Relaxed structures from a DFT study of these cases:
- H2O adsorbed on a full inhibitor layer of butanoic acid (bound by nPrCOOH + OH* → C4H7O2* + H2O; 5.0 per nm²) on amorphous HfO2 with 6.7 OH per nm²
- the reaction C4H7O2* + H2O → nPrCOOH + OH* at a full inhibitor layer of butanoic acid (bound by nPrCOOH + OH* → C4H7O2* + H2O; 5.0 per nm²) on amorphous HfO2 with 6.7 OH per nm²

They can include metastable forms and reference structures, such as a clean host or a free molecule. Learned potentials proposed many of the starting structures, and made any amorphous part.

A slab (C24H52Hf28O70), relaxed in r2SCAN+rVV10 with the first 49 atoms held:
174
Lattice="11.0452 0 0 -0.3012 10.8186 0 0 0 32.5" pbc="T T F"
H 3.936 6.808 6
O 4.147 7.473 6.655
H 0.503 1.544 7.021
H 2.618 3.776 7.005
O 1.034 0.885 7.479
O 1.971 3.436 7.627
H 6.892 8.544 7.691
O 1.544 9.102 7.869
O 9.528 8.735 8.066
Hf 3.057 7.979 8.209
H 4.377 10.627 8.22
O 2.018 6.307 8.3
O 4.565 9.685 8.312
O 6.901 8.257 8.61
Hf -0.088 9.996 8.559
O 10.165 4.413 8.75
Hf 2.333 1.742 8.914
O 4.261 1.958 8.916
Hf 1.026 4.792 8.981
H 6.879 6.044 8.958
O 9.872 0.572 9.287
O 6.962 5.309 9.578
O 7.571 2.533 9.751
Hf 8.725 8.243 9.782
O 1.72 0.124 9.932
Hf 5.617 9.168 10.042
O 1.548 3.061 10.13
Hf 8.717 4.309 10.109
O 3.958 7.954 10.117
Hf 5.618 2.347 10.356
O 9.403 6.454 10.389
O 10.53 9.066 10.431
O 5.564 0.263 10.567
Hf 8.797 1.012 10.78
O 7.66 9.826 10.836
O 0.983 5.385 10.872
O 5.046 4.194 10.951
O 6.887 7.56 10.973
O 9.74 2.813 11.216
Hf 6.206 5.764 11.69
O 1.466 8.172 11.661
Hf 0.733 10.249 11.7
Hf -0.152 6.857 11.828
Hf 0.517 3.438 11.92
O 7.726 4.499 11.956
O 4.279 2.079 12.061
O 6.846 1.814 12.203
Hf 3.387 7.977 12.179
O 5.192 9.052 12.168
O 9.976 0.188 12.228
O 1.033 1.486 12.354
O 4.171 6.124 12.37
O 10.3 5.033 12.613
O 2.813 10.187 12.564
Hf 5.198 0.312 12.684
O 9.362 8.118 12.74
Hf 4.051 3.953 12.774
Hf 7.343 8.691 12.797
O 2.106 4.043 13.199
O 6.746 6.856 13.485
Hf 7.499 3.161 13.557
O 5.787 4.297 13.616
O 6.654 10.443 13.636
O 0.409 9.917 13.676
Hf 10.739 1.042 13.95
O 0.38 6.892 13.885
O -0.039 3.107 14.115
O 2.938 8.167 14.25
O 8.845 1.744 14.266
O 4.308 0.307 14.608
Hf 10.269 5.1 14.613
O 8.287 4.743 14.693
Hf 10.074 8.601 14.685
Hf 2.198 10.072 14.675
O 6.49 1.93 14.927
O 7.92 8.686 14.891
O 3.82 3.071 14.967
O 1.533 1.173 15.14
Hf 1.823 3.214 15.094
H 5.857 4.633 15.172
Hf 7.923 0.21 15.325
O 9.602 10.53 15.329
Hf 7.488 6.599 15.398
O 9.526 6.804 15.535
Hf 1.749 6.954 15.457
O 1.004 5.029 15.619
O 3.475 6.021 15.77
H 5.184 8.084 15.757
O 0.804 8.716 15.779
Hf 4.874 1.683 15.936
O 6.132 4.975 16.079
O 5.722 7.56 16.366
O 9.971 3.876 16.627
O 5.787 10.605 16.561
H 9.424 3.064 16.663
O 2.829 9.913 16.796
O 8.183 1.764 17.01
H 10.78 3.726 17.134
Hf 4.714 5.886 17.178
O 1.87 3.18 17.291
O 7.661 9.922 17.431
C 6.428 10.04 17.542
O 3.663 1.073 17.647
O 6.1 2.331 17.616
O 7.922 6.598 17.556
O 1.424 6.89 17.63
C 7.356 2.382 17.745
C 2.768 10.771 17.713
H 0.239 9.75 17.804
O 3.8 4.098 17.92
H 0.549 0.667 17.995
C 2.689 3.542 18.176
H 8.237 4.173 18.348
H 4.65 9.429 18.534
C 0.437 10.545 18.526
C 2.158 6.909 18.641
O 3.431 6.906 18.609
C 7.343 6.547 18.667
C 7.903 3.255 18.846
O 6.151 6.148 18.832
C 5.693 9.626 18.776
H 9.792 2.224 18.896
C 1.923 10.485 18.921
H 6.123 8.69 19.134
H 2.167 9.486 19.29
H 9.516 10.444 19.399
H 5.72 0.821 19.495
H 7.083 3.527 19.512
C 9.075 2.642 19.607
C 2.33 3.305 19.616
H 2.455 0.391 19.706
H 1.617 2.477 19.652
H 8.338 8.077 19.685
C 10.557 10.434 19.728
H 9.113 6.53 19.811
H 10.197 4.463 19.904
C 8.132 7.013 19.862
C 5.819 10.695 19.869
H 1.78 4.192 19.954
H 0.764 6.092 19.99
C 1.473 6.928 19.987
H 0.835 7.817 20.008
H 7.184 0.039 20.076
H 4.099 2.219 20.136
H 8.72 1.797 20.204
H 10.723 9.506 20.282
H 11.005 0.443 20.43
C 3.527 3.066 20.526
C 9.766 3.657 20.506
H 4.193 3.931 20.478
H 4.031 10.136 20.958
H 10.572 3.2 21.084
H 3.047 6.005 21.115
C 5.096 10.291 21.146
H 9.064 4.111 21.211
C 7.472 6.796 21.212
C 2.39 6.876 21.195
H 6.492 7.281 21.217
H 3.054 7.745 21.185
H 7.27 5.729 21.35
H 5.498 9.36 21.553
H 5.492 0.243 21.913
H 2.445 1.924 22.022
C 3.091 2.804 21.96
H 8.523 8.395 22.23
C 8.336 7.324 22.348
H 2.53 3.653 22.363
H 9.308 6.823 22.365
H 0.948 5.948 22.523
C 1.599 6.826 22.495
H 3.949 2.633 22.612
H 0.962 7.708 22.603
H 7.865 7.171 23.32
H 2.258 6.781 23.364

A slab (C24H52Hf28O70), relaxed in r2SCAN+rVV10 with the first 49 atoms held:
174
Lattice="11.0452 0 0 -0.3012 10.8186 0 0 0 32.5" pbc="T T F"
H 3.936 6.808 6
O 4.147 7.473 6.655
H 0.503 1.544 7.021
H 2.618 3.776 7.005
O 1.034 0.885 7.479
O 1.971 3.436 7.627
H 6.892 8.544 7.691
O 1.544 9.102 7.869
O 9.528 8.735 8.066
Hf 3.057 7.979 8.209
H 4.377 10.627 8.22
O 2.018 6.307 8.3
O 4.565 9.685 8.312
O 6.901 8.257 8.61
Hf -0.088 9.996 8.559
O 10.165 4.413 8.75
Hf 2.333 1.742 8.914
O 4.261 1.958 8.916
Hf 1.026 4.792 8.981
H 6.879 6.044 8.958
O 9.872 0.572 9.287
O 6.962 5.309 9.578
O 7.571 2.533 9.751
Hf 8.725 8.243 9.782
O 1.72 0.124 9.932
Hf 5.617 9.168 10.042
O 1.548 3.061 10.13
Hf 8.717 4.309 10.109
O 3.958 7.954 10.117
Hf 5.618 2.347 10.356
O 9.403 6.454 10.389
O 10.53 9.066 10.431
O 5.564 0.263 10.567
Hf 8.797 1.012 10.78
O 7.66 9.826 10.836
O 0.983 5.385 10.872
O 5.046 4.194 10.951
O 6.887 7.56 10.973
O 9.74 2.813 11.216
Hf 6.206 5.764 11.69
O 1.466 8.172 11.661
Hf 0.733 10.249 11.7
Hf -0.152 6.857 11.828
Hf 0.517 3.438 11.92
O 7.726 4.499 11.956
O 4.279 2.079 12.061
O 6.846 1.814 12.203
Hf 3.387 7.977 12.179
O 5.192 9.052 12.168
O 9.97 0.19 12.233
O 1.031 1.484 12.352
O 4.172 6.123 12.37
O 10.297 5.033 12.609
O 2.809 10.183 12.558
Hf 5.201 0.312 12.68
O 9.363 8.118 12.739
Hf 4.053 3.954 12.777
Hf 7.345 8.696 12.794
O 2.109 4.04 13.207
O 6.745 6.86 13.48
Hf 7.495 3.16 13.561
O 5.785 4.295 13.625
O 6.656 10.447 13.637
O 0.407 9.917 13.678
O 0.378 6.893 13.883
Hf 10.74 1.047 13.953
O -0.036 3.109 14.107
O 8.845 1.746 14.278
O 2.937 8.166 14.254
O 4.308 0.304 14.591
Hf 10.259 5.095 14.608
O 8.274 4.745 14.692
Hf 10.073 8.6 14.685
Hf 2.198 10.071 14.669
O 6.496 1.932 14.943
O 7.921 8.692 14.887
O 3.823 3.065 14.987
O 1.533 1.18 15.141
Hf 1.825 3.223 15.106
H 5.855 4.632 15.208
Hf 7.922 0.207 15.33
O 9.602 10.53 15.335
Hf 7.48 6.606 15.39
O 9.52 6.802 15.528
Hf 1.741 6.946 15.456
O 0.985 5.032 15.618
O 3.462 5.987 15.745
H 5.174 8.111 15.71
O 0.801 8.709 15.786
Hf 4.871 1.661 15.936
O 6.131 4.992 16.104
O 5.702 7.579 16.319
O 5.772 10.595 16.547
O 9.966 3.858 16.594
H 9.42 3.047 16.663
O 2.823 9.959 16.771
O 8.183 1.758 17.049
H 10.751 3.754 17.147
Hf 4.693 5.928 17.165
O 1.904 3.237 17.299
O 7.634 9.909 17.436
O 7.906 6.654 17.546
C 6.404 10.052 17.545
H 0.106 10.152 17.54
O 3.633 1.109 17.65
O 6.085 2.304 17.622
O 1.419 6.852 17.642
C 3.012 0.003 17.681
C 7.342 2.408 17.739
H 0.553 1.015 18.003
O 3.77 4.21 18.037
H 8 4.311 18.086
C 2.682 3.585 18.225
C 0.333 10.808 18.382
O 3.452 7.087 18.524
C 2.185 7.01 18.618
H 4.594 9.743 18.617
C 7.841 3.434 18.722
C 7.322 6.632 18.656
O 6.129 6.236 18.823
C 5.665 9.691 18.795
C 1.784 10.551 18.825
H 9.729 2.404 18.923
H 5.89 8.653 19.045
H 1.888 9.505 19.112
H 9.37 10.751 19.164
H 7.018 3.685 19.395
C 9.127 3.118 19.492
C 10.391 10.583 19.515
H 1.543 2.465 19.615
C 2.308 3.244 19.641
H 9.724 4.033 19.571
H 8.29 8.196 19.629
H 2.352 0.36 19.678
H 6.242 0.828 19.659
H 9.096 6.666 19.795
C 8.106 7.134 19.839
H 0.701 7.794 19.883
H 10.445 9.556 19.886
H 4.041 2.037 20.006
C 1.548 7.111 19.988
C 6.08 10.603 19.954
H 1.832 4.135 20.07
H 7.149 10.464 20.14
H 1.091 6.135 20.194
H 10.885 0.431 20.361
C 3.496 2.841 20.51
H 4.19 3.682 20.58
H 8.319 1.624 20.847
H 4.091 6.125 20.757
H 3.05 8.401 20.808
C 8.862 2.57 20.889
C 2.476 7.526 21.123
H 4.217 10.521 21.055
C 7.449 6.948 21.194
H 6.428 7.337 21.151
C 5.28 10.326 21.218
H 9.793 2.396 21.432
H 7.348 5.879 21.41
H 8.261 3.273 21.473
H 5.381 9.285 21.536
C 3.432 6.428 21.571
H 2.385 1.533 21.841
C 3.049 2.4 21.896
H 2.881 5.549 21.917
H 5.913 0.144 22.041
H 1.86 7.845 21.969
H 8.309 8.716 22.105
C 8.232 7.642 22.3
H 2.502 3.196 22.409
H 4.057 6.768 22.4
H 9.25 7.249 22.37
H 3.901 2.126 22.52
H 7.756 7.512 23.273

A slab (C24H50Hf28O69), relaxed in r2SCAN+rVV10 with the first 49 atoms held:
171
Lattice="11.0452 0 0 -0.3012 10.8186 0 0 0 32.5" pbc="T T F"
H 3.936 6.808 6
O 4.147 7.473 6.655
H 0.503 1.544 7.021
H 2.618 3.776 7.005
O 1.034 0.885 7.479
O 1.971 3.436 7.627
H 6.892 8.544 7.691
O 1.544 9.102 7.869
O 9.528 8.735 8.066
Hf 3.057 7.979 8.209
H 4.377 10.627 8.22
O 2.018 6.307 8.3
O 4.565 9.685 8.312
O 6.901 8.257 8.61
Hf -0.088 9.996 8.559
O 10.165 4.413 8.75
Hf 2.333 1.742 8.914
O 4.261 1.958 8.916
Hf 1.026 4.792 8.981
H 6.879 6.044 8.958
O 9.872 0.572 9.287
O 6.962 5.309 9.578
O 7.571 2.533 9.751
Hf 8.725 8.243 9.782
O 1.72 0.124 9.932
Hf 5.617 9.168 10.042
O 1.548 3.061 10.13
Hf 8.717 4.309 10.109
O 3.958 7.954 10.117
Hf 5.618 2.347 10.356
O 9.403 6.454 10.389
O 10.53 9.066 10.431
O 5.564 0.263 10.567
Hf 8.797 1.012 10.78
O 7.66 9.826 10.836
O 0.983 5.385 10.872
O 5.046 4.194 10.951
O 6.887 7.56 10.973
O 9.74 2.813 11.216
Hf 6.206 5.764 11.69
O 1.466 8.172 11.661
Hf 0.733 10.249 11.7
Hf -0.152 6.857 11.828
Hf 0.517 3.438 11.92
O 7.726 4.499 11.956
O 4.279 2.079 12.061
O 6.846 1.814 12.203
Hf 3.387 7.977 12.179
O 5.192 9.052 12.168
O 10.002 0.184 12.214
O 1.033 1.507 12.368
O 4.171 6.123 12.375
O 10.271 5.026 12.558
O 2.815 10.175 12.57
Hf 5.198 0.314 12.692
O 9.371 8.116 12.74
Hf 4.038 3.949 12.792
Hf 7.342 8.694 12.788
O 2.078 4.066 13.243
O 6.77 6.845 13.478
Hf 7.502 3.148 13.561
O 5.786 4.297 13.612
O 6.646 10.433 13.623
O 0.417 9.922 13.682
O 0.394 6.859 13.867
Hf 10.742 1.05 13.959
O 8.832 1.703 14.206
O -0.079 3.124 14.175
O 2.919 8.141 14.271
Hf 10.264 5.128 14.527
O 4.302 0.296 14.612
Hf 10.071 8.616 14.682
Hf 2.204 10.056 14.685
O 8.329 4.689 14.773
O 6.477 1.91 14.89
O 7.917 8.696 14.882
O 3.809 3.062 14.959
O 1.531 1.196 15.146
H 5.849 4.663 15.141
Hf 1.804 3.233 15.155
Hf 7.926 0.193 15.321
O 9.61 10.526 15.329
Hf 7.483 6.614 15.395
O 9.522 6.809 15.501
Hf 1.706 6.917 15.482
O 0.844 5.002 15.719
H 5.18 8.164 15.726
O 3.394 5.916 15.782
O 0.791 8.694 15.779
Hf 4.879 1.686 15.935
O 6.118 5.025 16.045
O 5.688 7.583 16.307
O 5.784 10.602 16.553
O 2.797 9.942 16.802
O 8.194 1.665 16.943
Hf 4.702 5.922 17.155
O 2.013 3.202 17.303
O 7.643 9.869 17.419
O 6.16 2.4 17.53
O 7.91 6.654 17.532
C 6.418 10.039 17.541
C 7.43 2.417 17.6
O 3.715 1.07 17.67
O 1.402 6.904 17.655
C 2.77 10.797 17.725
H 0.24 9.768 17.805
H 8.424 4.227 17.898
H 0.543 0.688 17.96
O 3.882 4.174 18.022
C 2.78 3.573 18.222
C 8.068 3.406 18.534
O 3.448 7.03 18.531
C 0.428 10.579 18.512
H 9.953 2.383 18.644
C 7.327 6.624 18.645
C 2.18 6.981 18.631
H 4.625 9.56 18.58
O 6.143 6.207 18.81
C 5.685 9.688 18.796
C 1.909 10.533 18.926
H 7.297 3.819 19.187
H 6.055 8.73 19.159
C 9.235 2.836 19.333
H 2.155 9.542 19.317
H 9.496 10.506 19.361
H 5.884 0.913 19.478
H 10.36 4.666 19.514
H 1.628 2.52 19.647
C 2.385 3.307 19.645
H 8.281 8.205 19.61
H 2.429 0.452 19.7
C 10.533 10.491 19.704
H 9.099 6.685 19.782
C 8.105 7.142 19.823
C 5.908 10.764 19.867
H 8.873 2.031 19.979
H 1.882 4.215 20.001
C 1.564 7.005 20.008
H 7.284 0.025 20.062
H 0.878 6.153 20.063
H 0.908 7.881 20.05
H 4.088 2.116 20.166
C 9.913 3.911 20.169
H 10.685 9.569 20.273
H 10.978 0.51 20.394
H 4.267 3.813 20.545
C 3.555 2.983 20.566
H 10.702 3.494 20.798
H 9.198 4.416 20.824
H 4.086 10.39 20.981
H 3.206 6.125 21.073
H 3.205 7.867 21.089
C 2.549 6.995 21.165
C 7.454 6.951 21.181
H 6.451 7.388 21.166
C 5.164 10.443 21.155
H 7.305 5.882 21.367
H 5.48 9.481 21.568
H 5.641 0.39 21.913
H 2.399 1.864 22.024
C 3.085 2.715 21.988
H 8.418 8.645 22.13
H 9.288 7.125 22.327
C 8.29 7.571 22.292
H 2.558 3.581 22.398
C 1.833 6.983 22.508
H 3.924 2.492 22.649
H 1.194 6.101 22.605
H 1.194 7.863 22.621
H 2.541 6.974 23.339
H 7.828 7.432 23.27

A slab (C20H44Hf28O68), relaxed in r2SCAN+rVV10 with the first 49 atoms held:
160
Lattice="11.0452 0 0 -0.3012 10.8186 0 0 0 32.5" pbc="T T F"
H 3.936 6.808 6
O 4.147 7.473 6.655
H 0.503 1.544 7.021
H 2.618 3.776 7.005
O 1.034 0.885 7.479
O 1.971 3.436 7.627
H 6.892 8.544 7.691
O 1.544 9.102 7.869
O 9.528 8.735 8.066
Hf 3.057 7.979 8.209
H 4.377 10.627 8.22
O 2.018 6.307 8.3
O 4.565 9.685 8.312
O 6.901 8.257 8.61
Hf -0.088 9.996 8.559
O 10.165 4.413 8.75
Hf 2.333 1.742 8.914
O 4.261 1.958 8.916
Hf 1.026 4.792 8.981
H 6.879 6.044 8.958
O 9.872 0.572 9.287
O 6.962 5.309 9.578
O 7.571 2.533 9.751
Hf 8.725 8.243 9.782
O 1.72 0.124 9.932
Hf 5.617 9.168 10.042
O 1.548 3.061 10.13
Hf 8.717 4.309 10.109
O 3.958 7.954 10.117
Hf 5.618 2.347 10.356
O 9.403 6.454 10.389
O 10.53 9.066 10.431
O 5.564 0.263 10.567
Hf 8.797 1.012 10.78
O 7.66 9.826 10.836
O 0.983 5.385 10.872
O 5.046 4.194 10.951
O 6.887 7.56 10.973
O 9.74 2.813 11.216
Hf 6.206 5.764 11.69
O 1.466 8.172 11.661
Hf 0.733 10.249 11.7
Hf -0.152 6.857 11.828
Hf 0.517 3.438 11.92
O 7.726 4.499 11.956
O 4.279 2.079 12.061
O 6.846 1.814 12.203
Hf 3.387 7.977 12.179
O 5.192 9.052 12.168
O 9.99 0.179 12.222
O 1.02 1.503 12.368
O 4.175 6.133 12.386
O 10.278 5.027 12.573
O 2.813 10.163 12.588
Hf 5.194 0.323 12.7
O 9.378 8.107 12.735
Hf 4.013 3.945 12.799
Hf 7.36 8.722 12.759
O 2.061 4.084 13.226
O 6.794 6.858 13.435
Hf 7.485 3.16 13.556
O 5.781 4.323 13.606
O 6.644 10.436 13.615
O 0.417 9.907 13.679
O 0.376 6.878 13.893
Hf 10.745 1.056 13.969
O 8.825 1.714 14.205
O -0.081 3.126 14.242
O 2.968 8.108 14.302
Hf 10.281 5.129 14.542
O 4.301 0.298 14.623
Hf 10.084 8.608 14.684
Hf 2.202 10.066 14.692
O 8.317 4.721 14.766
O 7.944 8.699 14.846
O 6.452 1.912 14.862
O 3.814 3.075 14.911
O 1.554 1.15 15.126
H 5.766 4.737 15.178
H 4.831 8.069 15.161
Hf 7.918 0.203 15.304
Hf 1.811 3.216 15.261
Hf 7.489 6.644 15.302
O 9.61 10.527 15.323
Hf 1.727 6.916 15.529
O 9.504 6.808 15.579
O 0.858 5.049 15.725
O 0.798 8.686 15.788
Hf 4.863 1.722 15.928
O 5.476 7.853 15.863
O 6.066 5.168 16.034
O 3.398 5.903 16.016
O 5.782 10.695 16.595
O 2.831 9.89 16.814
O 8.129 1.669 16.9
Hf 4.861 6.41 17.074
O 2.022 3.179 17.238
O 7.643 9.888 17.38
C 7.437 2.526 17.501
O 6.162 2.574 17.475
O 7.278 6.979 17.458
C 6.43 10.109 17.548
O 3.692 1.049 17.649
H 10.112 2.894 17.559
H 2.429 2.464 17.734
H 8.157 4.467 17.669
O 1.455 6.98 17.712
H 0.222 9.903 17.667
C 2.764 10.761 17.717
H 0.536 0.806 17.996
C 8.206 3.558 18.284
C 9.658 3.158 18.518
H 10.583 5.118 18.538
C 0.398 10.642 18.45
O 3.517 7.115 18.557
C 7.096 6.595 18.665
C 2.245 7.011 18.675
H 4.692 9.55 18.655
C 5.741 9.786 18.836
C 1.867 10.531 18.898
O 6.025 6.009 18.976
H 9.679 2.241 19.114
H 7.668 3.781 19.209
C 10.502 4.234 19.178
H 9.447 10.488 19.242
H 0.476 3.869 19.321
H 9.08 6.478 19.305
H 6.218 8.909 19.278
H 2.049 9.526 19.287
H 5.694 1.024 19.388
H 8.328 8.016 19.555
C 10.476 10.434 19.605
H 2.397 0.441 19.679
C 8.152 6.938 19.661
C 6.17 0.141 19.82
H 7.233 0.378 19.944
H 10.094 4.534 20.149
C 1.684 6.912 20.068
H 0.772 7.517 20.1
H 10.617 9.451 20.065
H 1.345 5.875 20.18
H 10.911 0.368 20.387
H 3.03 8.291 21.019
C 7.849 6.549 21.097
H 3.52 6.622 21.135
H 4.173 10.434 21.059
H 7.695 5.468 21.156
C 2.649 7.279 21.185
C 5.243 10.629 21.166
H 6.903 7.005 21.404
H 5.699 9.74 21.609
H 9.916 6.503 21.753
H 5.663 0.637 21.868
C 8.972 6.976 22.033
H 9.122 8.058 21.997
C 1.988 7.191 22.553
H 1.133 7.868 22.622
H 1.622 6.18 22.748
H 8.756 6.702 23.067
H 2.687 7.453 23.349

A slab (C20H44Hf28O68), relaxed in r2SCAN+rVV10 with the first 49 atoms held:
160
Lattice="11.0452 0 0 -0.3012 10.8186 0 0 0 32.5" pbc="T T F"
H 3.936 6.808 6
O 4.146 7.474 6.655
H 0.503 1.544 7.021
H 2.618 3.776 7.005
O 1.034 0.885 7.479
O 1.971 3.436 7.627
H 6.892 8.544 7.691
O 1.544 9.102 7.87
O 9.528 8.735 8.066
Hf 3.057 7.979 8.209
H 4.377 10.627 8.22
O 2.018 6.307 8.3
O 4.565 9.685 8.312
O 6.901 8.256 8.61
Hf -0.088 9.996 8.558
O 10.165 4.413 8.75
Hf 2.333 1.742 8.914
O 4.261 1.958 8.916
Hf 1.026 4.792 8.981
H 6.879 6.044 8.958
O 9.872 0.572 9.287
O 6.962 5.309 9.578
O 7.57 2.533 9.751
Hf 8.725 8.243 9.782
O 1.72 0.124 9.932
Hf 5.617 9.168 10.042
O 1.548 3.061 10.13
Hf 8.717 4.309 10.109
O 3.958 7.954 10.117
Hf 5.618 2.347 10.356
O 9.403 6.454 10.39
O 10.53 9.066 10.431
O 5.564 0.263 10.567
Hf 8.797 1.012 10.78
O 7.66 9.826 10.836
O 0.983 5.385 10.872
O 5.046 4.194 10.951
O 6.887 7.56 10.973
O 9.74 2.813 11.216
Hf 6.206 5.764 11.69
O 1.466 8.172 11.661
Hf 0.732 10.249 11.7
Hf -0.152 6.857 11.828
Hf 0.517 3.438 11.92
O 7.726 4.499 11.956
O 4.279 2.08 12.061
O 6.846 1.814 12.203
Hf 3.387 7.977 12.179
O 5.192 9.052 12.168
O 10.012 0.212 12.224
O 1.05 1.519 12.392
O 4.165 6.142 12.356
O 10.281 5.032 12.583
O 2.816 10.181 12.577
Hf 5.183 0.328 12.71
Hf 4.013 3.959 12.75
O 9.375 8.12 12.756
Hf 7.328 8.687 12.805
O 2.044 4.137 13.22
O 5.793 4.336 13.535
O 6.754 6.834 13.48
Hf 7.491 3.14 13.559
O 6.645 10.44 13.636
O 0.419 9.953 13.7
O 0.402 6.839 13.893
Hf 10.755 1.069 13.989
O 8.839 1.737 14.237
O -0.033 3.14 14.2
O 2.932 8.161 14.282
O 4.284 0.337 14.63
O 3.841 2.993 14.626
Hf 10.289 5.116 14.561
O 8.35 4.697 14.744
Hf 10.044 8.614 14.701
Hf 2.222 10.084 14.682
O 6.445 1.943 14.919
H 5.868 4.577 14.933
O 7.881 8.643 14.898
Hf 1.906 3.308 15.099
O 1.564 1.27 15.208
Hf 7.884 0.235 15.335
O 9.57 10.526 15.318
Hf 7.46 6.554 15.395
O 3.365 5.785 15.502
O 9.509 6.797 15.536
Hf 1.721 6.942 15.461
H 4.998 7.814 15.65
O 0.868 4.968 15.822
O 0.767 8.692 15.776
O 6.115 4.79 15.924
Hf 4.799 1.795 15.958
O 5.531 7.315 16.286
O 5.74 10.641 16.564
O 2.857 9.795 16.755
Hf 4.58 5.506 16.934
O 8.126 1.672 16.996
O 3.529 3.478 16.981
O 7.605 9.849 17.36
O 7.791 6.484 17.545
C 6.375 9.996 17.492
O 3.601 0.966 17.622
O 6.093 2.397 17.619
O 1.682 6.994 17.63
C 7.361 2.355 17.719
H 0.263 9.77 17.695
C 2.776 10.634 17.69
H 3.312 3.161 17.868
H 0.568 0.622 18.228
H 8.438 4.056 18.293
H 4.645 9.194 18.438
O 3.258 5.79 18.637
O 5.942 5.855 18.623
C 2.114 6.337 18.608
C 7.127 6.292 18.596
C 0.47 10.414 18.552
C 5.657 9.499 18.706
H 9.862 2.114 18.848
C 8.004 3.185 18.8
C 1.963 10.28 18.9
H 6.189 8.617 19.064
H 2.166 9.238 19.162
H 9.565 10.094 19.412
H 5.377 0.615 19.469
H 7.225 3.55 19.472
C 9.101 2.445 19.558
H 0.3 6.707 19.643
H 2.534 0.11 19.736
C 10.612 10.043 19.718
C 1.25 6.205 19.83
H 8.138 7.657 19.831
C 5.642 10.564 19.811
H 8.748 6.034 19.914
C 7.816 6.61 19.899
H 6.971 0.083 19.982
H 8.686 1.535 20.004
H 1.052 5.136 19.96
H -0.231 9.021 20.054
H 10.146 4.221 20.214
C 9.72 3.312 20.644
H -0.29 10.709 20.575
H 2.169 7.792 20.963
H 4.05 9.633 20.953
C 1.919 6.735 21.099
H 6.05 6.903 21.078
C 5.06 10.018 21.107
H 10.517 2.786 21.172
H 6.722 5.3 21.197
H 2.863 6.207 21.249
C 6.995 6.358 21.151
H 8.974 3.62 21.383
H 5.669 9.199 21.497
H 5.01 10.792 21.875
H 0.08 7.133 22.175
C 1.01 6.576 22.309
C 7.75 6.764 22.409
H 8.019 7.823 22.381
H 0.748 5.527 22.466
H 8.677 6.194 22.511
H 1.489 6.942 23.218
H 7.154 6.594 23.307
